First-principles data

the reaction SiI3OH* → SiI3* + OH* on Mo/Si-terminated tetragonal MoSi2(110) by rev-vdW-DF2 → O-Si distance in the transition state (breaking bond) 3.42 Å, magnitude of the transition state's imaginary frequency (rigid slab) 39 cm-1, net Bader charge on the adsorbate in the transition state -0.94 e, zero-point correction to the forward barrier -0.04 eV